First-principles data

When Lu2S2BrI [Pmm2] is calculated with HSE06+D3, the computed energy gap is 3.62 eV.
We ran N12-SX on RaBa5As3I3 [No. 8] and found that its computed energy gap is 1.95 eV.
We ran DFT (LDA) on NiAs-type MgTe [P63/mmc] (remark: without LO-TO splitting) and found that its highest phonon wavenumber at q = 0 (without LO–TO splitting) is 310 cm^-1.
When MgSiO3 [No. 155] is calculated with rigid-ion Morse (force field), the shear modulus (VRH average) is 75.23 GPa, the Hill-averaged Young's modulus is 202.1 GPa, the single-crystal elastic constant C11 is 340.0 GPa, the single-crystal elastic constant C12 is 177.6 GPa, the single-crystal elastic constant C13 is 110.5 GPa and the single-crystal elastic constant C33 is 457.0 GPa. As measured, MgSiO3 (perovskite (GdFeO3 type), Pnma) has a shear modulus of 184.2 GPa (Hill average). As measured, MgSiO3 (phase not stated) has a Young's modulus of 90 GPa (ceramic).
When CdCaGe [No. 129] is calculated with DFT (LDA) (remark: doubtful: it includes the strain energy of another functional's geometry), the heat of formation is -0.49 eV atom⁻¹.
We ran GFN1-xTB (tight binding) on SnSi7 [No. 38] (under uniaxial strain of +0.75% in the [001] direction) and found that its volume per atom is 23.0 Å^3/atom.
We ran DFT-PBEsol on Cu2CdSnS2Se2 [Fmm2] and found that its wavenumber of the lowest-lying optical phonon at the Brillouin zone centre (negative if imaginary) is 49.62 cm^-1.
When SnAu2Sb [No. 166] ((11-20) in-plane biaxial strain of -1.5%) is calculated with DFT-r2SCAN, the DOS near E_F (about ±0.2 eV) is 0.445 states/eV per atom, the average Fermi velocity is 10.59 10⁵ m/s, the energy relative to the unstrained structure is 3.367 meV atom⁻¹ and the mean in-plane stress (negative in compression) is -1.588 GPa.
When ZrHf2Te4SSe [No. 8] is calculated with HSE06+D3(BJ), the DOS near E_F (about ±0.4 eV) is 0.155 states/eV per atom and the Hf2ZrS5Se–Hf2ZrTe5Se mixing energy (Cm endmembers as reference) is 11.90 meV atom⁻¹.
When Zn2Sc [No. 189] is calculated with DFT-PBEsol, the volume per atom is 16.6 Å^3/atom.
We ran DFT-HSE06 on PdCu2In [P4/mmm] (remark: doubtful: it includes the strain energy of another functional's geometry) and found that its heat of formation is -0.31 eV atom⁻¹.
When LaAuGa6 [P4/mmm] is calculated with DFT-r2SCAN, the wavenumber of the lowest-lying optical phonon at the Brillouin zone centre (negative if imaginary) is 49.72 cm^-1.